C54 titanium disilicide, diffusion of Ti-site Cr via Ti vacancies, path: the lowest for long-range travel along one line
functional: DFT (r2SCAN)
remark: a rival form or path lies close; not checked against measurements
migration volume (positive if pressure raises the barrier): 9.3 Å³
dE_m/dε for in-plane biaxial strain, (001) plane (ε > 0 in tension): -136 meV/%
change in migration barrier per unit tensile strain, uniaxial stress along [100]: -55 meV/%

monoclinic gallia, interstitial C (Cᵢ) diffusion, path: the lowest for long-range travel along one line, charge +4
functional: DFT-PBEsol
remark: a rival form or path lies close; not checked against measurements
migration volume (positive if pressure raises the barrier): -0.3 Å³
dE_m/dε for in-plane biaxial strain, (001) plane (ε > 0 in tension): -2 meV/%
change in migration barrier per unit tensile strain, uniaxial stress along [100]: 6 meV/%

diamond cubic Si (Fd-3m), Mg migration by the interstitial mechanism, path: the lowest for long-range travel, charge +2
functional: hybrid DFT (HSE06)
remark: the same calculation in r2SCAN missed its lab check
migration volume (positive if pressure raises the barrier): 4.5 Å³
dE_m/dε for in-plane biaxial strain, (001) plane (ε > 0 in tension): -34 meV/%
minimum strain derivative of the migration barrier over orientations, uniaxial stress along [110] (tensile strain positive): -41 meV/%
(∂E_m/∂ε)_max over orientations, uniaxial stress along [110], tension positive: 9 meV/%

Rh (Fm-3m), Mo migration by the vacancy mechanism, path: the lowest for long-range travel, on Rh's site, paired with a vacancy of Rh
functional: RPBE
remark: the same calculation in PBEsol missed its lab check
migration volume (positive if pressure raises the barrier): 2.2 Å³
minimum ∂E_m/∂ε_biax over orientations, (111) plane, tensile strain positive: -53 meV/%
maximum ∂E_m/∂ε_biax over orientations, (111) plane, tensile strain positive: -46 meV/%
minimum strain derivative of the migration barrier over orientations, uniaxial stress along [100] (tensile strain positive): -95 meV/%
(∂E_m/∂ε)_max over orientations, uniaxial stress along [100], tension positive: 28 meV/%

wurtzite gallium(III) nitride (P6₃mc, #186), interstitial Zn (Znᵢ) diffusion, path: the lowest for long-range travel within one plane, charge +2
functional: hybrid DFT (HSE06)
remark: a rival form or path lies close; not checked against measurements
migration volume (positive if pressure raises the barrier): 4.3 Å³
dE_m/dε for in-plane biaxial strain, (001) plane (ε > 0 in tension): -57 meV/%
minimum strain derivative of the migration barrier over orientations, uniaxial stress along [100] (tensile strain positive): -58 meV/%
(∂E_m/∂ε)_max over orientations, uniaxial stress along [100], tension positive: 36 meV/%

Cu (Fm-3m), Au migration by the vacancy mechanism, path: the lowest for long-range travel, on Cu's site, paired with a vacancy of Cu
functional: RPBE
remark: a rival form or path lies close; the same calculation in PBEsol missed its lab check
migration volume (positive if pressure raises the barrier): 1.3 Å³
minimum ∂E_m/∂ε_biax over orientations, (111) plane, tensile strain positive: -31 meV/%
maximum ∂E_m/∂ε_biax over orientations, (111) plane, tensile strain positive: 5 meV/%
minimum strain derivative of the migration barrier over orientations, uniaxial stress along [100] (tensile strain positive): -56 meV/%
(∂E_m/∂ε)_max over orientations, uniaxial stress along [100], tension positive: 25 meV/%

HZO (Pc, #7), interstitial P (Pᵢ) diffusion, an ordered alloy, path: the lowest for long-range travel along one line, charge -1
functional: DFT (r2SCAN)
remark: a rival form or path lies close; not checked against measurements
migration volume (positive if pressure raises the barrier): 2.4 Å³
dE_m/dε for in-plane biaxial strain, (001) plane (ε > 0 in tension): -72 meV/%
change in migration barrier per unit tensile strain, uniaxial stress along [100]: -37 meV/%

baddeleyite-type hafnium dioxide, diffusion of O-site F via O vacancies, path: the lowest for long-range travel within one plane, charge +1
functional: DFT (r2SCAN)
remark: a rival form or path lies close; not checked against measurements
migration volume (positive if pressure raises the barrier): -0.6 Å³
dE_m/dε for in-plane biaxial strain, (001) plane (ε > 0 in tension): 13 meV/%
change in migration barrier per unit tensile strain, uniaxial stress along [100]: -16 meV/%

hexagonal La2O3 (P-3m1), H migration by the interstitial mechanism, path: the lowest for long-range travel within one plane, charge +1
functional: DFT (r2SCAN)
remark: a rival form or path lies close; not checked against measurements
migration volume (positive if pressure raises the barrier): -0.8 Å³
dE_m/dε for in-plane biaxial strain, (001) plane (ε > 0 in tension): 127 meV/%
minimum strain derivative of the migration barrier over orientations, uniaxial stress along [100] (tensile strain positive): 15 meV/%
(∂E_m/∂ε)_max over orientations, uniaxial stress along [100], tension positive: 43 meV/%

diamond-cubic germanium, interstitial Pd (Pdᵢ) diffusion, path: the lowest for long-range travel, charge 0
functional: hybrid DFT (HSE06)
remark: the same calculation in r2SCAN missed its lab check
migration volume (positive if pressure raises the barrier): -2.7 Å³
minimum ∂E_m/∂ε_biax over orientations, (001) plane, tensile strain positive: 16 meV/%
maximum ∂E_m/∂ε_biax over orientations, (001) plane, tensile strain positive: 16 meV/%
minimum strain derivative of the migration barrier over orientations, uniaxial stress along [110] (tensile strain positive): 2 meV/%
(∂E_m/∂ε)_max over orientations, uniaxial stress along [110], tension positive: 14 meV/%

bixbyite indium sesquioxide, interstitial As (Asᵢ) diffusion, path: the lowest for long-range travel, charge +3
functional: DFT-PBEsol
remark: a rival form or path lies close; not checked against measurements
migration volume (positive if pressure raises the barrier): 4.5 Å³
minimum ∂E_m/∂ε_biax over orientations, (001) plane, tensile strain positive: -61 meV/%
maximum ∂E_m/∂ε_biax over orientations, (001) plane, tensile strain positive: -29 meV/%
minimum strain derivative of the migration barrier over orientations, uniaxial stress along [110] (tensile strain positive): -67 meV/%
(∂E_m/∂ε)_max over orientations, uniaxial stress along [110], tension positive: 48 meV/%

aluminum (Fm3̄m, #225), diffusion of Al-site In via Al vacancies, path: the lowest for long-range travel
functional: DFT (r2SCAN)
remark: the same calculation in PBEsol missed its lab check
migration volume (positive if pressure raises the barrier): 4.2 Å³
minimum ∂E_m/∂ε_biax over orientations, (111) plane, tensile strain positive: -41 meV/%
maximum ∂E_m/∂ε_biax over orientations, (111) plane, tensile strain positive: -17 meV/%
minimum strain derivative of the migration barrier over orientations, uniaxial stress along [100] (tensile strain positive): -54 meV/%
(∂E_m/∂ε)_max over orientations, uniaxial stress along [100], tension positive: 23 meV/%

w-aluminum nitride, interstitial K (Kᵢ) diffusion, path: the lowest for long-range travel within one plane, charge +1
functional: DFT-PBEsol
remark: depends on the cell's size; a rival form or path lies close; not checked against measurements
migration volume (positive if pressure raises the barrier): 4.4 Å³
dE_m/dε for in-plane biaxial strain, (001) plane (ε > 0 in tension): -274 meV/%
minimum strain derivative of the migration barrier over orientations, uniaxial stress along [100] (tensile strain positive): -101 meV/%
(∂E_m/∂ε)_max over orientations, uniaxial stress along [100], tension positive: -86 meV/%

alpha-quartz germanium oxide, diffusion of O-site N via O vacancies, path: the lowest for long-range travel, charge -1
functional: DFT (r2SCAN)
remark: a rival form or path lies close; depends on the cell's size; not checked against measurements
migration volume (positive if pressure raises the barrier): 13.7 Å³
dE_m/dε for in-plane biaxial strain, (001) plane (ε > 0 in tension): -52 meV/%
minimum strain derivative of the migration barrier over orientations, uniaxial stress along [100] (tensile strain positive): -40 meV/%
(∂E_m/∂ε)_max over orientations, uniaxial stress along [100], tension positive: -4 meV/%

Ta (Im-3m), B migration by the interstitial mechanism, path: the lowest for long-range travel
functional: DFT-PBEsol
remark: this method missed its lab check
migration volume (positive if pressure raises the barrier): 0.1 Å³
minimum ∂E_m/∂ε_biax over orientations, (110) plane, tensile strain positive: -43 meV/%
maximum ∂E_m/∂ε_biax over orientations, (110) plane, tensile strain positive: 82 meV/%
minimum strain derivative of the migration barrier over orientations, uniaxial stress along [100] (tensile strain positive): -56 meV/%
(∂E_m/∂ε)_max over orientations, uniaxial stress along [100], tension positive: 112 meV/%

wurtzite ZnO (P63mc), Mn migration by the interstitial mechanism, path: the lowest for long-range travel, charge +2
functional: hybrid DFT (HSE06)
remark: a rival form or path lies close; not checked against measurements
migration volume (positive if pressure raises the barrier): 1.7 Å³

3C-silicon carbide (F4̄3m, #216), diffusion of Si-site N via Si vacancies, path: the lowest for long-range travel, charge -1
functional: DFT (r2SCAN)
remark: a rival form or path lies close; not checked against measurements
migration volume (positive if pressure raises the barrier): 9.2 Å³
minimum ∂E_m/∂ε_biax over orientations, (001) plane, tensile strain positive: -238 meV/%
maximum ∂E_m/∂ε_biax over orientations, (001) plane, tensile strain positive: -88 meV/%
minimum strain derivative of the migration barrier over orientations, uniaxial stress along [110] (tensile strain positive): -245 meV/%
(∂E_m/∂ε)_max over orientations, uniaxial stress along [110], tension positive: 151 meV/%

tungsten (Im3̄m, #229), interstitial B (Bᵢ) diffusion, path: the lowest for long-range travel
functional: DFT (r2SCAN)
remark: the same calculation in PBEsol missed its lab check
migration volume (positive if pressure raises the barrier): 0.9 Å³
minimum ∂E_m/∂ε_biax over orientations, (110) plane, tensile strain positive: -85 meV/%
maximum ∂E_m/∂ε_biax over orientations, (110) plane, tensile strain positive: 104 meV/%
minimum strain derivative of the migration barrier over orientations, uniaxial stress along [100] (tensile strain positive): -97 meV/%
(∂E_m/∂ε)_max over orientations, uniaxial stress along [100], tension positive: 167 meV/%

rock-salt magnesia, interstitial N (Nᵢ) diffusion, path: the lowest for long-range travel, charge -1
functional: DFT-PBEsol
remark: a rival form or path lies close; not checked against measurements
migration volume (positive if pressure raises the barrier): 1.4 Å³
minimum ∂E_m/∂ε_biax over orientations, (001) plane, tensile strain positive: -153 meV/%
maximum ∂E_m/∂ε_biax over orientations, (001) plane, tensile strain positive: 48 meV/%
minimum strain derivative of the migration barrier over orientations, uniaxial stress along [110] (tensile strain positive): -123 meV/%
(∂E_m/∂ε)_max over orientations, uniaxial stress along [110], tension positive: 22 meV/%

zinc-blende InP (F-43m), Sn migration by the interstitial mechanism, path: the lowest for long-range travel, charge +2
functional: hybrid DFT (HSE06)
remark: a rival form or path lies close; the same calculation in r2SCAN missed its lab check
migration volume (positive if pressure raises the barrier): -1.3 Å³
minimum ∂E_m/∂ε_biax over orientations, (001) plane, tensile strain positive: -43 meV/%
maximum ∂E_m/∂ε_biax over orientations, (001) plane, tensile strain positive: 51 meV/%
minimum strain derivative of the migration barrier over orientations, uniaxial stress along [110] (tensile strain positive): -78 meV/%
(∂E_m/∂ε)_max over orientations, uniaxial stress along [110], tension positive: 75 meV/%

face-centered cubic elemental silver, interstitial H (Hᵢ) diffusion, path: the lowest for long-range travel
functional: RPBE
remark: a rival form or path lies close; the same calculation in PBEsol missed its lab check
migration volume (positive if pressure raises the barrier): 2.5 Å³
minimum ∂E_m/∂ε_biax over orientations, (111) plane, tensile strain positive: -22 meV/%
maximum ∂E_m/∂ε_biax over orientations, (111) plane, tensile strain positive: -10 meV/%
change in migration barrier per unit tensile strain, uniaxial stress along [100]: -2 meV/%

body-centered cubic niobium metal, Nb vacancy (Va_Nb) diffusion, path: a nearest-neighbour hop
functional: DFT-PBEsol
remark: an unconfirmed saddle; this method missed its lab check
migration volume (positive if pressure raises the barrier): -0.1 Å³

α-aluminium oxide, interstitial Zn (Znᵢ) diffusion, path: the lowest for long-range travel, charge +2
functional: DFT-PBEsol
remark: a rival form or path lies close; not checked against measurements
migration volume (positive if pressure raises the barrier): 9.1 Å³
dE_m/dε for in-plane biaxial strain, (001) plane (ε > 0 in tension): 16 meV/%
minimum strain derivative of the migration barrier over orientations, uniaxial stress along [100] (tensile strain positive): -16 meV/%
(∂E_m/∂ε)_max over orientations, uniaxial stress along [100], tension positive: 24 meV/%

diamond (carbon), interstitial Mn (Mnᵢ) diffusion, path: the lowest for long-range travel, charge +1
functional: DFT (r2SCAN)
remark: this method missed its lab check
migration volume (positive if pressure raises the barrier): 1.5 Å³
minimum ∂E_m/∂ε_biax over orientations, (001) plane, tensile strain positive: -132 meV/%
maximum ∂E_m/∂ε_biax over orientations, (001) plane, tensile strain positive: -44 meV/%
minimum strain derivative of the migration barrier over orientations, uniaxial stress along [110] (tensile strain positive): -138 meV/%
(∂E_m/∂ε)_max over orientations, uniaxial stress along [110], tension positive: 70 meV/%

cubic yttrium(III) oxide, diffusion of O-site F via O vacancies, path: the lowest for long-range travel, charge +1
functional: hybrid DFT (HSE06)
remark: a rival form or path lies close; not checked against measurements
migration volume (positive if pressure raises the barrier): 0.0 Å³
minimum ∂E_m/∂ε_biax over orientations, (001) plane, tensile strain positive: -105 meV/%
maximum ∂E_m/∂ε_biax over orientations, (001) plane, tensile strain positive: 65 meV/%
minimum strain derivative of the migration barrier over orientations, uniaxial stress along [110] (tensile strain positive): -62 meV/%
(∂E_m/∂ε)_max over orientations, uniaxial stress along [110], tension positive: 32 meV/%

hcp ruthenium metal, interstitial F (Fᵢ) diffusion, path: the lowest for long-range travel along one line
functional: DFT (r2SCAN)
remark: the same calculation in PBEsol missed its lab check
migration volume (positive if pressure raises the barrier): -0.1 Å³
dE_m/dε for in-plane biaxial strain, (001) plane (ε > 0 in tension): -271 meV/%
change in migration barrier per unit tensile strain, uniaxial stress along [100]: -100 meV/%

face-centered cubic iridium, interstitial F (Fᵢ) diffusion, path: the lowest for long-range travel
functional: RPBE
remark: the same calculation in PBEsol missed its lab check
migration volume (positive if pressure raises the barrier): 0.2 Å³
minimum ∂E_m/∂ε_biax over orientations, (111) plane, tensile strain positive: -19 meV/%
maximum ∂E_m/∂ε_biax over orientations, (111) plane, tensile strain positive: 9 meV/%
minimum strain derivative of the migration barrier over orientations, uniaxial stress along [100] (tensile strain positive): -17 meV/%
(∂E_m/∂ε)_max over orientations, uniaxial stress along [100], tension positive: 30 meV/%

zinc-blende gallium(III) arsenide, interstitial N (Nᵢ) diffusion, path: the lowest for long-range travel, charge 0
functional: hybrid DFT (HSE06)
remark: the same calculation in r2SCAN missed its lab check
migration volume (positive if pressure raises the barrier): 2.1 Å³
minimum ∂E_m/∂ε_biax over orientations, (001) plane, tensile strain positive: -57 meV/%
maximum ∂E_m/∂ε_biax over orientations, (001) plane, tensile strain positive: 81 meV/%
minimum strain derivative of the migration barrier over orientations, uniaxial stress along [110] (tensile strain positive): -33 meV/%
(∂E_m/∂ε)_max over orientations, uniaxial stress along [110], tension positive: 48 meV/%

body-centered cubic molybdenum, diffusion of Mo-site Pt via Mo vacancies, path: the lowest for long-range travel
functional: DFT-PBEsol
remark: a rival form or path lies close; this method missed its lab check
migration volume (positive if pressure raises the barrier): 0.3 Å³
minimum ∂E_m/∂ε_biax over orientations, (110) plane, tensile strain positive: -84 meV/%
maximum ∂E_m/∂ε_biax over orientations, (110) plane, tensile strain positive: 35 meV/%
minimum strain derivative of the migration barrier over orientations, uniaxial stress along [100] (tensile strain positive): -52 meV/%
(∂E_m/∂ε)_max over orientations, uniaxial stress along [100], tension positive: 22 meV/%

fcc gold, diffusion of Au-site Ge via Au vacancies, path: the lowest for long-range travel
functional: RPBE
remark: a rival form or path lies close; the same calculation in PBEsol missed its lab check
migration volume (positive if pressure raises the barrier): 2.6 Å³
minimum ∂E_m/∂ε_biax over orientations, (111) plane, tensile strain positive: -37 meV/%
maximum ∂E_m/∂ε_biax over orientations, (111) plane, tensile strain positive: 20 meV/%
minimum strain derivative of the migration barrier over orientations, uniaxial stress along [100] (tensile strain positive): -27 meV/%
(∂E_m/∂ε)_max over orientations, uniaxial stress along [100], tension positive: 11 meV/%